DFT results

compound, case, theory, remark, isotropic hyperfine parameter a for ¹¹B [MHz], ¹¹B anisotropic hyperfine constant b (A∥ = a + 2b) [MHz]
c-boron nitride, "C substituting for N complexed with a vacancy on the N sublattice (CN–VN), charge +1, spin 1/2, about Cs symmetry, nucleus: B with 4 N at 1.55 to 1.60 Å, 2.41 Å from the atom with the most spin", r²SCAN on HSE06 geometries, in a test radical the isotropic part was over 25% off the all-electron value, 6.30, 0.94